Simulation summary

## EuAl2 in Fd-3m, No. 227
DFT (r2SCAN) results
Bader volume averaged over Eu sites: 20.6 Å^3
Bader volume averaged over Al sites: 22.2 Å^3

## Mg12In3Al in P4/mmm
DFT (r2SCAN) results
Bader volume averaged over Mg sites: 10.6 Å^3
Bader volume averaged over In sites: 55.2 Å^3
Bader volume averaged over Al sites: 56.6 Å^3

## KCuO2 in Cmcm
DFT (r2SCAN) results
Bader volume averaged over K sites: 20.3 Å^3
Bader volume averaged over Cu sites: 13.5 Å^3
Bader volume averaged over O sites: 16.7 Å^3

## Ba2Ti6O11N2 in Cm, No. 8
DFT (r2SCAN) results
Bader volume averaged over Ba sites: 23.7 Å^3
Bader volume averaged over Ti sites: 7.0 Å^3
Bader volume averaged over O sites: 13.7 Å^3
Bader volume averaged over N sites: 13.4 Å^3

## K2Cd(SeCN)4·2H2O in C2/c, No. 15
r2SCAN+rVV10 results
Bader volume averaged over Se sites: 32.1 Å^3

## CuV4S8 in F-43m, No. 216
DFT (r2SCAN) results
Bader volume averaged over Cu sites: 13.1 Å^3
Bader volume averaged over V sites: 9.0 Å^3
Bader volume averaged over S sites: 22.2 Å^3

## Sc6HfAl in P4/mmm, No. 123
DFT (r2SCAN) results
Bader volume averaged over Sc sites: 16.5 Å^3
Bader volume averaged over Hf sites: 44.4 Å^3
Bader volume averaged over Al sites: 37.9 Å^3

## CuAu-ordered CuInTe2 in P-4m2
r2SCAN+rVV10 results
Bader volume averaged over Cu sites: 17.2 Å^3
Bader volume averaged over In sites: 24.6 Å^3
Bader volume averaged over Te sites: 38.8 Å^3

## PbCr5Se8 in C2/m, No. 12
DFT (r2SCAN) results
Bader volume averaged over Pb sites: 33.7 Å^3
Bader volume averaged over Cr sites: 10.7 Å^3
Bader volume averaged over Se sites: 27.4 Å^3

## Sc6Ir2Ga in Immm, No. 71
DFT (r2SCAN) results
Bader volume averaged over Sc sites: 14.4 Å^3
Bader volume averaged over Ir sites: 32.2 Å^3
Bader volume averaged over Ga sites: 35.2 Å^3

## NpBr4 in C2/m
r2SCAN+rVV10 results
Bader volume averaged over Np sites: 19.4 Å^3
Bader volume averaged over Br sites: 36.8 Å^3

## LaZnGa in P63/mmc, No. 194
DFT (r2SCAN) results
Bader volume averaged over La sites: 23.8 Å^3
Bader volume averaged over Zn sites: 20.6 Å^3
Bader volume averaged over Ga sites: 25.9 Å^3

## Cu2Mg11O13 in C2/m, No. 12
DFT (r2SCAN) results
Bader volume averaged over Cu sites: 9.0 Å^3
Bader volume averaged over Mg sites: 4.5 Å^3
Bader volume averaged over O sites: 13.6 Å^3

## MnPd5P in P4/mmm, No. 123
DFT (r2SCAN) results
Bader volume averaged over Mn sites: 11.1 Å^3
Bader volume averaged over Pd sites: 16.2 Å^3
Bader volume averaged over P sites: 12.2 Å^3

## Ca2UPuN4 in P2/m, No. 10
DFT (r2SCAN) results
Bader volume averaged over Ca sites: 12.5 Å^3
Bader volume averaged over U sites: 16.6 Å^3
Bader volume averaged over Pu sites: 17.9 Å^3
Bader volume averaged over N sites: 15.6 Å^3

## Zr2Pd9Sb in P4/mmm, No. 123
DFT (r2SCAN) results
Bader volume averaged over Zr sites: 12.4 Å^3
Bader volume averaged over Pd sites: 16.7 Å^3
Bader volume averaged over Sb sites: 18.0 Å^3

## CrV2O6 in P42/mnm, No. 136
r2SCAN+U results
Bader volume averaged over Cr sites: 7.5 Å^3
Bader volume averaged over V sites: 6.4 Å^3
Bader volume averaged over O sites: 11.3 Å^3

## filled skutterudite CeFe4Sb12
DFT (r2SCAN) results
Bader volume averaged over Ce sites: 22.0 Å^3
Bader volume averaged over Fe sites: 13.3 Å^3
Bader volume averaged over Sb sites: 25.5 Å^3

## MgFe3Ru3P4 in P-6m2
DFT (r2SCAN) results
Bader volume averaged over Mg sites: 5.4 Å^3
Bader volume averaged over Fe sites: 9.9 Å^3
Bader volume averaged over Ru sites: 16.1 Å^3
Bader volume averaged over P sites: 15.0 Å^3

## Ag6TeS2 in C2/m, No. 12
r2SCAN+rVV10 results
Bader volume averaged over Ag sites: 21.3 Å^3
Bader volume averaged over Te sites: 35.1 Å^3
Bader volume averaged over S sites: 25.9 Å^3

## HfTa4Ru5 in P4/mmm, No. 123
DFT (r2SCAN) results
Bader volume averaged over Hf sites: 12.9 Å^3
Bader volume averaged over Ta sites: 13.5 Å^3
Bader volume averaged over Ru sites: 18.5 Å^3

## La2IrCl in R-3m, No. 166
r2SCAN+rVV10 results
Bader volume averaged over La sites: 23.9 Å^3
Bader volume averaged over Ir sites: 32.9 Å^3
Bader volume averaged over Cl sites: 31.0 Å^3

## Na2Ca2F7 in P-4m2, No. 115
DFT (r2SCAN) results
Bader volume averaged over Na sites: 8.3 Å^3
Bader volume averaged over Ca sites: 11.6 Å^3
Bader volume averaged over F sites: 15.6 Å^3

## C9H3Cl2NO2S in C2/c
r2SCAN+rVV10 results
Bader volume averaged over C sites: 9.2 Å^3
Bader volume averaged over H sites: 5.6 Å^3
Bader volume averaged over O sites: 14.4 Å^3
Bader volume averaged over N sites: 15.2 Å^3
Bader volume averaged over S sites: 25.7 Å^3
Bader volume averaged over Cl sites: 28.8 Å^3